{"formula": "Al self-adatom on Al(111) with 25 at.% Pb in the outermost layer", "xc": "RPBE", "remark": "not checked against measurements; a lower route may have been missed; the adatom is metastable, as it's lower once it enters or rearranges the surface; the added element's arrangement is assumed", "adatom–substrate atom exchange barrier [eV]": 0.522}
{"formula": "a single Pt adatom on Mo(100)", "xc": "RPBE", "remark": "the same calculation in r2SCAN+rVV10 missed its lab check on barriers; probably depends on the cell's size", "adatom–substrate atom exchange barrier [eV]": 0.955}